Simulation summary

| compound | space group | theory | remark | result |
|---|---|---|---|---|
| MnTaNbO6 | P2_12_12, no. 18 | HSE06 | - | theoretical smallest direct band-gap energy Eg,dir 3.71 eV; theoretical electronic band gap Eg with SOC included 3.65 eV |
| CsRbNaP | P-3m1 | HSE06 | - | theoretical smallest direct band-gap energy Eg,dir 1.05 eV; theoretical electronic band gap Eg with SOC included 1.04 eV |
| Ba2SrSnSe4 | P2/m, no. 10 | HSE06 | - | theoretical smallest direct band-gap energy Eg,dir 2.45 eV; theoretical electronic band gap Eg with SOC included 2.33 eV; theoretical minimum vertical band gap in the presence of SOC 2.40 eV |
| RbNp2SbS8 | Cm | HSE06 | - | theoretical smallest direct band-gap energy Eg,dir 1.94 eV |
| NaWO2(PO4) | P2_1/c, no. 14 | HSE06 | - | theoretical smallest direct band-gap energy Eg,dir 5.16 eV; theoretical electronic band gap Eg with SOC included 5.08 eV; theoretical minimum vertical band gap in the presence of SOC 5.11 eV |
| CoC6O2N6H8 | C2/m, no. 12 | r2SCAN+rVV10 | - | theoretical smallest direct band-gap energy Eg,dir 1.55 eV |
| KNa2NpF6 | R3, no. 146 | HSE06 | - | theoretical smallest direct band-gap energy Eg,dir 3.16 eV |
| HgCd4Se5 | R3m | HSE06 | - | theoretical smallest direct band-gap energy Eg,dir 0.97 eV; theoretical electronic band gap Eg with SOC included 0.85 eV; theoretical minimum vertical band gap in the presence of SOC 0.85 eV |
| C3H9Cl3GaOP | Cc, no. 9 | HSE06 | - | theoretical smallest direct band-gap energy Eg,dir 6.66 eV; theoretical electronic band gap Eg with SOC included 6.57 eV |
| Na2MgSnSe4 | C2, no. 5 | HSE06 | - | theoretical smallest direct band-gap energy Eg,dir 2.36 eV; theoretical electronic band gap Eg with SOC included 2.27 eV; theoretical minimum vertical band gap in the presence of SOC 2.27 eV |
| C12H8CuIN2 | P-1, no. 2 | HSE06 | - | theoretical smallest direct band-gap energy Eg,dir 2.05 eV; theoretical electronic band gap Eg with SOC included 1.94 eV; theoretical minimum vertical band gap in the presence of SOC 1.99 eV |
| AgHg2Br5 | Cm | HSE06 | - | theoretical smallest direct band-gap energy Eg,dir 2.46 eV; theoretical electronic band gap Eg with SOC included 1.90 eV; theoretical minimum vertical band gap in the presence of SOC 2.42 eV |
| Ba2(CN2)Cl2 | C2/m, no. 12 | HSE06 | - | theoretical smallest direct band-gap energy Eg,dir 5.38 eV; theoretical electronic band gap Eg with SOC included 5.19 eV |
| TlUBr6 | Cc, no. 9 | HSE06 | - | theoretical smallest direct band-gap energy Eg,dir 2.85 eV |
| Rb2U3ZrO12 | R-3m, no. 166 | HSE06 | - | theoretical smallest direct band-gap energy Eg,dir 3.78 eV; theoretical electronic band gap Eg with SOC included 3.21 eV; theoretical minimum vertical band gap in the presence of SOC 3.27 eV |
| SrNiP2O7 | P21/c | HSE06 | - | theoretical smallest direct band-gap energy Eg,dir 5.08 eV |
| CaAg2(SeO3)2 | C2/m, no. 12 | HSE06 | - | theoretical smallest direct band-gap energy Eg,dir 3.71 eV; theoretical electronic band gap Eg with SOC included 3.58 eV |
| HoErY2N4 | P2/m, no. 10 | HSE06 | 4f levels left out | theoretical smallest direct band-gap energy Eg,dir 1.01 eV |
| FePdCl5 | C2/c | HSE06 | - | theoretical smallest direct band-gap energy Eg,dir 2.10 eV |
| CH2N5Rb | Pnma, no. 62 | HSE06 | - | theoretical smallest direct band-gap energy Eg,dir 5.54 eV; theoretical electronic band gap Eg with SOC included 5.54 eV |
| MoSb4O12 | I4/mmm, no. 139 | HSE06 | - | theoretical smallest direct band-gap energy Eg,dir 2.63 eV |
| KSi2O3N | P6_322, no. 182 | HSE06 | - | theoretical smallest direct band-gap energy Eg,dir 5.67 eV; theoretical electronic band gap Eg with SOC included 5.58 eV |
| Rb3Sc2TiTe6 | C2/m, no. 12 | HSE06 | - | theoretical smallest direct band-gap energy Eg,dir 1.53 eV |
| Ag2AuPSe4 | I-4, no. 82 | HSE06 | - | theoretical smallest direct band-gap energy Eg,dir 0.84 eV; theoretical electronic band gap Eg with SOC included 0.77 eV; theoretical minimum vertical band gap in the presence of SOC 0.77 eV |
| K2LiP | Cmcm, no. 63 | HSE06 | - | theoretical smallest direct band-gap energy Eg,dir 1.87 eV; theoretical electronic band gap Eg with SOC included 1.61 eV |
| Cr2Ti6O15 | P-1, no. 2 | HSE06 | - | theoretical smallest direct band-gap energy Eg,dir 2.85 eV |
| CaCuF4 | I4_1/a, no. 88 | HSE06 | - | theoretical smallest direct band-gap energy Eg,dir 5.29 eV |
| LiGaPaBr6 | P-31c | HSE06 | - | theoretical smallest direct band-gap energy Eg,dir 3.29 eV |
| Rb3SrCd2Cl9 | P-3m1 | HSE06 | - | theoretical smallest direct band-gap energy Eg,dir 4.67 eV; theoretical electronic band gap Eg with SOC included 4.64 eV |
| CePaV2O8 | C2, no. 5 | HSE06 | - | theoretical smallest direct band-gap energy Eg,dir 1.52 eV; theoretical electronic band gap Eg with SOC included 1.42 eV |
| Sr3MgPtO6 | R-3c | HSE06 | - | theoretical smallest direct band-gap energy Eg,dir 4.51 eV; theoretical electronic band gap Eg with SOC included 4.43 eV; theoretical minimum vertical band gap in the presence of SOC 4.44 eV |
| RbAgCuBr6 | Cm | r2SCAN+rVV10 | - | theoretical smallest direct band-gap energy Eg,dir 0.27 eV |